Computed values

According to rev-vdW-DF2, the reaction Ru(dmbd)(CO)3* → Ru(CH3C(CH)C(CH2)CH3)(CO)3* + H* on Ru(0001) precovered with 5.0 O per nm² (1.59 nm² cell, dmbd: 2,3-dimethylbutadiene) has a C-H distance in the transition state (breaking bond) of 1.61 Å, a magnitude of the transition state's imaginary frequency (rigid slab) of 843 cm-1, a net Bader charge on the adsorbate in the transition state of -0.90 e and a zero-point correction to the forward barrier of -0.18 eV.